First-principles data

compound, case, functional, remark, energy relative to the rock-salt phase [meV per formula unit]
"wurtzite MgO alloyed with Be, 6 Be for Mg in 16 formula units", a single unstressed quasi-random cell, r²SCAN+rVV10, not checked against measurements; the rock-salt cell is probably only metastable; the rock-salt cell is far from its ideal form; the wurtzite cell's phonons weren't tested, -56.9